Computed values

crystal; symmetry; system; theory; remark; result
gaseous GeH2(PH3); -; -; PBE0-D3(BJ); -; "μ 3.38 D; HOMO eigenvalue -6.22 eV; calculated HOMO–LUMO gap 5.35 eV; E_ZPVE 105.9 kJ mol⁻¹; standard entropy S° at 298 K 299 J/(mol K); harmonic ν̃ of the most intense IR band 1886 cm^-1"
diamond-cubic Ge; Fd-3m; interstitial H next to interstitial H, at the measured lattice, charge 0; DFT (r2SCAN); "such values missed their lab check; one k-point can split like atoms by about 0.3 eV"; "Ge 2p binding-energy shift from the defect-free crystal in the initial-state approximation (average of 4 atoms 2.5 Å from the defect center) 0.02 eV; Ge 2p binding-energy shift from the defect-free crystal in the initial-state approximation (average of 3 atoms 2.8 Å from the defect center) 0.00 eV; Ge 2p binding-energy shift from the defect-free crystal in the initial-state approximation (average of 3 atoms 2.9 Å from the defect center) 0.01 eV; Ge 2p binding-energy shift from the defect-free crystal in the initial-state approximation (average of 4 atoms 4.7 Å from the defect center) 0.00 eV; Ge 2p binding-energy shift from the defect-free crystal in the initial-state approximation (average of 4 atoms 4.9 Å from the defect center) -0.04 eV"
NF3 on trimethylsilylated α-cristobalite SiO2(101) (2.4 OSiMe3 and 2.4 OH per nm²); -; coverage 0.61 per nm², intact; r2SCAN+rVV10; "one of several forms of this termination; at best metastable, as a reacted form is lower in r2SCAN+rVV10"; "surface preparation energy (distortion to the adsorption geometry) 0.01 eV; deformation energy of the adsorbate 0.00 eV; ΔE_int of the deformed adsorbate and slab -0.32 eV; nonlocal dispersion component of E_ads -0.24 eV; ΔZPE_ads 0.02 eV; highest harmonic ν̃ of the adsorbate 1033 cm^-1"
amorphous In2O3 capped with amorphous HfO2; -; mean line of the regular O atoms inside the amorphous HfO2 in a stack; HSE06 ΔSCF; "one small model of the interface; includes this model's interface dipole"; O 1s binding energy relative to the valence band maximum of amorphous In2O3, calibrated to one measured peak 527.63 eV
otherwise H-covered Si(001) with a (2×1) reconstruction; -; "reaction PH2* + H* → PH* + H2(g) (elimination from an adsorbed fragment; the group's H leaves with the other site's H) at the two atoms of one dimer (Ge-PH2 and Ge-H), 2.36 nm² cell"; rev-vdW-DF2//r2SCAN+rVV10; "not checked against measurements; the path's product lies well above the lowest"; reaction energy to the adsorbed products, before desorption 1.93 eV
Σ3 (22-1)/(001)[1-10] asymmetric tilt grain boundary in CsCl-type NiAl; -; -; LAK + Landauer transport; the same calculation in r2SCAN missed its lab check on pure metals' clean boundaries; "RA product 0.781 fΩ m²; ⟨R⟩ for electrons impinging from the (22-1) grain 46.5 %; ⟨R⟩ for electrons impinging from the (001) grain 42.1 %; Landauer conductance per unit area 0.5669 ×10¹⁵ S/m²"
an O vacancy near the interface of Hf0.5Zr0.5O2/SiO2 on Si(001); -; 4.7 Å into the amorphous Hf0.5Zr0.5O2 from interface 3, the second interface of SiO2 with Hf0.5Zr0.5O2, at a site bonded to 2 Hf + 1 Zr, Fermi level at the VBM of Si, against O2 molecules; hybrid DFT (HSE06); "one site in one model; includes a wider rearrangement of the stack; not converged with the cell's size; not checked against measurements"; ΔEf, charge state +1 5.76 eV
Si(100)-(2×1) fully terminated by H–Si–Si–NH2 dimers, all oriented the same way along the row; -; reaction N-H* + Zr(NMe2)4 → N-Zr(NMe2)3* + HNMe2 (first ligand exchange), 1.18 nm² cell; HSE06-D3(BJ)//r2SCAN+rVV10; r2SCAN+rVV10 missed its lab check on barriers; "activation energy from the adsorbed state 0.45 eV; transition-state energy relative to the separated reactants -0.59 eV; reverse activation energy relative to the adsorbed products 0.70 eV; effective barrier with desorption included (largest climb from any state to a later one along the reaction path) 0.57 eV"
elementary step *HCl → *Cl + *H on the Al/Rh-terminated (110) surface of RhAl; -; -; RPBE//rev-vdW-DF2; not checked against measurements; ΔE_rxn (species adsorbed separately) -1.17 eV
CpH adsorbed on Si-terminated ZrSi2(021) (axes c < a < b); -; -; rev-vdW-DF2; -; "ΔE_ZPE upon adsorption 0.03 eV; sum of net atomic Bader charges over the adsorbate -1.14 e; change in work function due to adsorption of one adsorbate per 0.92 nm² -0.84 eV; highest unscaled harmonic adsorbate frequency ω_max 3016 cm^-1"
isolated neutral Kr–Xe diatomic system; -; lowest electronic state found, spin-unrestricted; scalar-relativistic r2SCAN; -; "net number of unpaired electrons at 0.7 Å 2; net number of unpaired electrons at 0.8 Å 2; net number of unpaired electrons at 0.9 Å 2; net number of unpaired electrons at 1 Å 2; net number of unpaired electrons at 1.1 Å 2; net number of unpaired electrons at 1.2 Å 2"
the reaction cyclo[CH2CH2CH2CH2CH2]* → cyclo[CH2CH2CH2CH2CH]* + H* on Mo(110); -; -; optB88-vdW//rev-vdW-DF2; the same calculation in rev-vdW-DF2 missed its lab check; "Ea from the adsorbed reactant 0.75 eV; Ea,app (from the gas-phase reactant) 0.12 eV"
amorphous multicomponent oxide with In, Ga and Zn cations in a mole ratio of 5:1:3; -; "14 O atoms (those within 4 Å of the defect) at an O vacancy holding one H (charge +1; as H on metal; the missing O was bonded to 3 In and 1 Zn; nearest metals In at 2.0 Å, In at 2.4 Å, In at 2.5 Å, Zn at 2.9 Å and In at 3.4 Å)"; DFT (r2SCAN); "not checked against measurements; a learned potential made the glass; the structure isn't a minimum in HSE06; without the cell's charged background, about 0.2 eV higher per unit of positive charge"; mean O 1s binding energy shift in the initial-state approximation, relative to the same atoms without the defect 0.03 eV
amorphous multicomponent oxide with In, Ga and Zn cations in a mole ratio of 2:1:2; -; "In atom (bonded to 5 O; 3.66 Å from the defect) at an O vacancy (charge 0; the missing O was bonded to 1 In, 1 Ga and 1 Zn; nearest metals Ga at 1.6 Å, Zn at 1.6 Å, In at 2.0 Å, In at 3.5 Å and Ga at 3.6 Å)"; LAK on r2SCAN geometries; "such values missed their lab check, which had only other elements; a learned potential made the glass"; ¹¹⁵In nuclear quadrupole coupling constant (C_Q) -214 MHz
copper; Fm-3m, cubic; atomic sulfur adsorbed on the (111) surface, unreconstructed, with the B step (close-packed, with a triangular microfacet), on the vicinal (332) surface with terraces 11.7 Å wide, one S per 7.6 Å of step, with S at the step, bonded to 1 Cu of the step's edge, 1 Cu of the terrace and 2 Cu of the step's foot; DFT-PBEsol; -; "Δz above the unrelaxed step-edge atoms -0.25 Å; lateral distance from the unrelaxed step edge (positive towards the lower terrace) 1.90 Å; closest S-Cu contact 2.15 Å"
CpCo(CO)2/purge/SiH3Cl/purge sequence for thermal CoSi ALD on the Co/Si-terminated CoSi(100) substrate; -; doses: 10 Pa for 2 s then 100 Pa for 10 s, with 5 s purges; a mean-field microkinetic model on r2SCAN+rVV10//rev-vdW-DF2 (worse than guessing on published processes); "this model missed its lab check; growth from the precursor alone may be false; the model has no sink for the precursor's carbon, so any that stays limits growth; some by-products' volatility is assumed; the slab's lower magnetic state isn't used; no growth of CoSi, with solid SiC favoured; that may be false, as this functional puts deposition too far uphill; not yet steady"; "net number of Co atoms deposited per unit area per cycle at 400 °C 0.00 atoms/nm²; net number of Si atoms deposited per unit area per cycle at 400 °C 0.0066 atoms/nm²"
Si-O bond breaking (Sn silicate cluster: Si(OH)3-OSn(OH)3, etching species: HF2⁻, solvent: water); -; 3 further explicit waters, etchant at 1 mol/L, associative path; PBE0-D3(BJ)/SMD//B3LYP-D4; "this method missed its lab check; includes the metal's uptake of water; the metal may hold too few waters; forms with a further bridge, which can be much lower, were left out"; "Gibbs energy ΔG of the fourth TS (silicon–oxygen bond cleavage and hydrogen transfer) relative to the separate reactants at 25 °C -8.1 kJ mol⁻¹; relative Gibbs energy of the post-reaction complex (25 °C, separated reactants as zero) -46.2 kJ mol⁻¹"
amorphous InGaZnO4 of low density (5.53 g/cm³); -; "O atom (bonded to 2 In and 1 Ga; 2.56 Å from the defect) at interstitial H (charge +1; as a hydroxyl; nearest metals Zn at 2.3 Å, Zn at 2.4 Å, In at 2.5 Å, Ga at 2.7 Å and Ga at 3.4 Å)"; HSE06 on r2SCAN geometries; "such values missed their lab check; a learned potential made the glass"; NQCC C_Q for ¹⁷O 4.60 MHz
wurtzite Al0.67Sc0.33N with Lu on 2.08% of the cation sites; -; stress-free, one quasi-random Al31Sc16LuN48 cell, single domain; DFT (r2SCAN); not checked against measurements; "piezoelectric tensor component e33 2.45 C/m2; piezoelectric tensor component e31 -0.70 C/m2; piezoelectric tensor component e15 -0.23 C/m2; clamped-film piezoelectric coefficient e31,f -2.26 C/m2"
amorphous multicomponent oxide with In, Ga and Zn cations in a mole ratio of 1:3:6; -; "O atom (neighbours Zn at 1.97 Å (which has 4 O), Zn at 2.00 Å (4 O), In at 2.03 Å (5 O); 2.81 Å from the defect) at an O vacancy (charge 0; the missing O was bonded to 1 In, 2 Ga and 1 Zn; nearest metals Ga at 1.6 Å, Ga at 1.7 Å, Zn at 1.8 Å, In at 2.8 Å and Ga at 3.2 Å)"; LAK ΔSCF on r2SCAN geometries; "not checked against measurements; a learned potential made the glass"; O 1s binding energy relative to the average for oxygen in the defect-free film -0.71 eV
amorphous multicomponent oxide with In, Ga and Zn cations in a mole ratio of 3:1:1; -; "O atom (neighbours Ga at 1.87 Å (which has 4 O), In at 2.20 Å (5 O), In at 2.26 Å (3 O), In at 2.43 Å (6 O); 3.08 Å from the defect) at an O vacancy (charge 0; the missing O was bonded to 2 In and 1 Zn; nearest metals In at 1.3 Å, In at 2.2 Å, Zn at 2.8 Å, Ga at 3.2 Å and In at 3.5 Å)"; r2SCAN ΔSCF; "not checked against measurements; a learned potential made the glass; includes a lasting rearrangement of the glass"; O 1s binding energy relative to the average for oxygen in the defect-free film 0.57 eV
tetragonal (P42/nmc) ZrO2 with Al on 6.25% of the cation sites and F on 3.12% of the anion sites; -; stress-free, one quasi-random Zr30Al2O62F2 cell; r2SCAN+rVV10; -; "effective coordination of F atoms 1.8; average first-shell bond length of F 2.061 Å"
gas-phase dissociation PH(OMe)⁻ → PH⁻ + OCH3; -; -; ωB97M-V//ωB97X-D3(BJ); not checked against measurements; dissociation energy D_0 3.18 eV
Ga-Zn-O in the amorphous phase (Ga:Zn at. ratio 5:1); -; "O atom (bonded to 2 Ga and 1 Zn; 3.14 Å from the defect) at an O vacancy (charge 0; the missing O was bonded to 3 Ga; nearest metals Ga at 1.5 Å, Ga at 1.9 Å, Ga at 2.5 Å, Ga at 3.1 Å and Ga at 3.5 Å)"; DFT (r2SCAN); "such values missed their lab check; a learned potential made the glass"; "NQCC C_Q for ¹⁷O 2.09 MHz; electric field gradient asymmetry parameter 0.84"
4H-silicon carbide; -; C-site B (B_C), 4H polytype, quasi-cubic (k) C site, neutral, 1 unpaired electron, 1e20 defects/cm³; HSE06 (partly with r2SCAN force constants) + T-matrix and Boltzmann transport; "the same calculation in r2SCAN missed its lab check; leaves out scattering by the defect's spin or reorientation; rough, as its electronic state depends on the k-points; the force constants are rough"; "average phonon-defect relaxation rate 1/τ at 2 THz, force-constant change only 1.6 ns⁻¹; average phonon-defect relaxation rate 1/τ at 3 THz, force-constant change only 10 ns⁻¹; average phonon-defect relaxation rate 1/τ at 4 THz, force-constant change only 50 ns⁻¹; average phonon-defect relaxation rate 1/τ at 6 THz, force-constant change only 170 ns⁻¹; average phonon-defect relaxation rate 1/τ at 8 THz, force-constant change only 110 ns⁻¹; average phonon-defect relaxation rate 1/τ at 12 THz, force-constant change only 80 ns⁻¹"
aqueous half-reaction [Ir(OH)2(H2O)4]²⁺ + e⁻ ⇌ [Ir(OH)2(H2O)4]⁺; -; -; r2SCAN-D4/SMD//B3LYP-D4 with 12 explicit outer waters; the method's mean absolute error on like measurements is 0.30 V; standard reduction potential vs. SHE 0.58 V
hydrogenated silicon nitride glass (SiN:H, H atomic fraction 20%) represented by Si44N62H26; -; reaction Si-N + H2 → Si-H + H-N of one molecule with one Si-N bond, lowest found in a search over such bonds; PBE0-D3(BJ) on r2SCAN+rVV10 geometries; "the same calculation in r2SCAN+rVV10 missed its lab check on reaction energies; the glass is a bond-switching model"; product-state energy with the free molecule plus empty glass as the zero of energy (negative = more stable) -0.91 eV
an isolated pair of neutral La and Ir atoms; -; lowest electronic state found, head-on collision, by centre-of-mass energy; scalar-relativistic PBE0; "not checked against measurements; lacks spin-orbit coupling, which matters here"; "turning-point distance for a collision energy of 1 eV 1.727 Å; turning-point distance for a collision energy of 3 eV 1.691 Å; turning-point distance for a collision energy of 10 eV 1.599 Å; turning-point distance for a collision energy of 30 eV 1.451 Å; turning-point distance for a collision energy of 100 eV 1.232 Å; turning-point distance for a collision energy of 300 eV 1.013 Å"
one H atom on free-standing monolayer h-BN with a divacancy; -; where it lands; r2SCAN+rVV10; -; "ω_max of the guest (harmonic, fixed sheet) 3339 cm^-1; 2nd highest harmonic vibrational frequency of the guest (sheet fixed) 1192 cm^-1; ω_harm of the guest (3rd highest mode, frozen sheet) 603 cm^-1"
WOCl* → WCl* + O* on W(110); -; -; RPBE//rev-vdW-DF2; -; Ea from the adsorbed reactant 0.90 eV
hydroxylated anatase TiO2(001) at a terminal OH coverage of 4.7 nm⁻²; -; "surface Ti atom (bonded to 5 O, and to N of the adsorbate; 1.4 Å below the adsorbate-free surface's top heavy atom) beside reacted Hf(NMe2)4 (turned into C8H25HfN4 (with H from the slab, on O and Ti)), coverage 0.78 per nm²"; HSE06 ΔSCF on r2SCAN+rVV10 geometries; "its lab check passed, but had no case like this; the real surface's full reconstruction is left out; other products may be lower; less sure, as electrons probably drifted into a level that the hole pulls down; less sure for a transition metal in a compound"; ΔEB(Ti 2p3/2) relative to the substrate line -0.47 eV
CHOH adsorbed on Si-terminated CoSi2(111); -; -; r2SCAN+rVV10//rev-vdW-DF2; the same calculation in rev-vdW-DF2 missed its lab check; E_f [CH4(g)/H2O(g)/H2(g) reference] 1.60 eV